Compound	Space group	Theory	Mean Bader charge (Zn) [e]	Mean Bader charge (In) [e]	Mean Bader charge (Al) [e]	Mean Bader charge (S) [e]
ZnInAlS4	I-4	r²SCAN	0.96	1.36	2.34	-1.16